r²SCAN predicts that orthorhombic SmNbB4 (Cmmm) (spin-orbit: if heavy) has a r2SCAN resistivity of a square wire of width 8 nm at room temperature, including any spin-orbit correction of 53.7 micro-ohm cm.